Simulation summary

| formula | space group | case | theory | remark | result |
|---|---|---|---|---|---|
| trititanium pentoxide(001) surface | C2/m, #12 | top layer O, then Ti | r2SCAN+U | - | specific surface energy 0.83 J/m² |
| C7H7LiO4 | P21/c | Cl on O's site, site 4e at 0.07 0.14 0.79 | r2SCAN+rVV10 with HSE06 band edges | further charges may be stable | (+1/0) charge transition level above the VBM 3.36 eV; donor ionization energy (+1/0) 0.90 eV |
| MgGa2SnAs4 (magnesium gallium tin arsenide) | I-42m, #121 | antisite Ga on the Sn sublattice, in the growth regime where the defect forms most readily | r2SCAN+rVV10 with HSE06 band edges | - | defect formation energy at the valence band maximum (q = +1) 1.31 eV; defect formation energy at the valence band maximum (q = 0) 0.99 eV; defect formation energy at the valence band maximum (q = -1) 1.01 eV |
| wurtzite zinc oxide | P63mc, #186 | Cl-on-O substitution next to an Ag-on-Zn substitution | hybrid DFT (HSE06) | - | complex binding energy for Ag_Zn× + Cl_O• ⇌ (Ag_Zn-Cl_O)• (positive if bound) 0.42 eV; complex binding energy for Ag_Zn′ + Cl_O• ⇌ (Ag_Zn-Cl_O)× (positive if bound) 0.81 eV |
| MnO5Se2(001) surface | C2/c, #15 | top layer Se, then O | r2SCAN+U | - | change in distance of the outermost Se atoms from the slab midplane on relaxation 0.12 Å |
| SrAgP (strontium silver phosphide) | P63/mmc, #194 | S-on-P substitution, in the growth regime where the defect forms most readily | r2SCAN with HSE06 band edges | - | formation energy with the Fermi level at midgap 1.97 eV |
| Cu4P3Se4(100) surface | P-1, #2 | top layer Cu, then P, from the bulk band edges | DFT (r2SCAN) | - | electron affinity (EA) 4.29 eV |
| ZrSiO4 | I41/amd | La on Zr's site next to Y on Zr's site | hybrid DFT (HSE06) | - | complex binding energy for Fermi level in the middle of the gap (positive if bound) -0.29 eV; complex binding energy for Fermi level at the host's own trapped electron's level (positive if bound) -0.29 eV; complex binding energy for neutral pair from neutral constituents (positive if bound) 0.21 eV |
| aluminum thiophosphate | P-42c, #112 | H interstitial, in the growth regime where the defect forms most readily | r2SCAN+rVV10 with HSE06 band edges | further charges may be stable | defect formation energy at the valence band maximum (q = +1) 0.07 eV; defect formation energy at the valence band maximum (q = 0) 1.98 eV; defect formation energy at the valence band maximum (q = -1) 3.89 eV |
| LN-type zinc metastannate | - | Cr-on-Sn substitution | r2SCAN with HSE06 band edges | - | (+2/+1) charge transition level above the VBM 1.25 eV; (+2/+1) charge transition level below the CBM 1.90 eV; (+1/0) charge transition level above the VBM 1.46 eV; donor ionization energy (+1/0) 1.68 eV; acceptor ionization energy (0/-1) 2.10 eV; (0/-1) charge transition level below the CBM 1.04 eV |
| MgHg2CdSe4 (magnesium mercury cadmium selenide) | I-42m, #121 | (110) face, top layer Hg2Se2, then MgCdSe2, from the bulk band edges | r2SCAN+rVV10 | - | electron affinity (EA) 5.42 eV |
| B9Ba3O18Y | P63/m, #176 | neutral O vacancy, under O-rich conditions, 12i site with fractional coordinates 0.12, 0.62, 0.58 | DFT (r2SCAN) | - | E_f 5.76 eV |
| ferrous sulfate(011) surface | Pnma, #62 | top layer a half-occupied layer of FeO2, then O | r2SCAN+U | - | calculated surface electronic gap 3.27 eV |
| rubidium dihydrogen phosphite | P21/c, #14 | Sr-on-Rb substitution, on the 4e position, fractional coordinates 0.05, 0.02, 0.23 | r2SCAN with HSE06 band edges | - | number of unpaired electrons (q = +1) 0.00; number of unpaired electrons (q = 0) 1; number of unpaired electrons (q = -1) 0.00 |
| wurtzite gallium nitride | P63mc, #186 | Mg-on-Ga substitution next to a F-on-N substitution | hybrid DFT (HSE06) | - | complex binding energy for F_N•• + Mg_Ga′ ⇌ (F_N-Mg_Ga)• (positive if bound) 1.49 eV; complex binding energy for F_N× + Mg_Ga′ ⇌ (F_N-Mg_Ga)′ (positive if bound) 0.75 eV |
| Pb2(BO3)Br | P321 | interstitial O | r2SCAN with HSE06 band edges | further charges may be stable | acceptor ionization energy (0/-1) 1.21 eV; (0/-1) charge transition level below the CBM 3.07 eV; (-1/-2) charge transition level above the VBM 1.38 eV; (-1/-2) charge transition level below the CBM 2.91 eV |